According to r2SCAN, InLaPo₂ (Amm2, #38) has a unit-cell parameter a of 4.773 Å, a unit cell dimension b of 4.562 Å and a length of lattice vector c of 12.41 Å.
According to HSE03, Ge₂Mg₂S₂SeTe₃ (Cm, #8) has a computed energy gap of 0.23 eV.